Calculated properties

compound & symmetry & case & method & remark & cell volume per atom [Å³ per atom] \\
\hline
Y2Sc2InN5 & Immm & - & PBEsol & - & 12.8 \\
SrCaPbSnO6 & Pc & - & MACE-MPA-0 (machine-learned potential) & - & 14.0 \\
MnNi7 & Fm-3m & -0.75% biaxial strain in the (001) plane & HSE06 & - & 11.3 \\
CaB2C2 & Pnnm & - & HISS & - & 10.8 \\
RuW2N3 & R32 & - & PBEsol & - & 10.0 \\
Ga2AlP2As & I-4m2 & biaxially strained by -0.75% in the (001) plane & r2SCAN+D3(BJ) & - & 20.9 \\
BeHg2ZnTe4 & Pmm2 & - & HSE06 & - & 30.1 \\
Ba2V2Se2OF2 & I4/mmm & uniaxial strain ε = -0.75% along [100] & r2SCAN & not the ground state & 19.3 \\